- hexagonal Ge$_3$Sn (P6$_3$mc): DFT (LDA) mass density 5.598 g/cm³, average nearest-neighbor distance 2.494 angstrom, unit cell dimension a 4.126 angstrom, length of lattice vector c 13.54 angstrom, average nearest-neighbor distance at the 4-coordinate Sn site 2.578 angstrom
- SnMgO2 (P4mm): PBE+D3(BJ) mass density 4.262 g/cm³, average nearest-neighbor distance 2.054 angstrom, unit cell dimension a 3.854 angstrom, length of lattice vector c 4.590 angstrom, average nearest-neighbor distance at the 4-coordinate Mg site 2.002 angstrom
- rhombohedral CdP$_2$Ru (R3m): DFT-PBEsol mass density 5.630 g/cm³, average nearest-neighbor distance 2.295 angstrom, unit cell dimension a 3.808 angstrom, length of lattice vector c 19.40 angstrom, average nearest-neighbor distance at the 4-coordinate Cd site 2.542 angstrom
- trigonal FeMn$_2$ (P$\bar{3}$m1): DFT-PBE (remark: doubtful) mass density 8.686 g/cm³, average nearest-neighbor distance 2.459 angstrom, unit cell dimension a 2.461 angstrom, length of lattice vector c 6.042 angstrom, average nearest-neighbor distance at the 12-coordinate Mn site 2.464 angstrom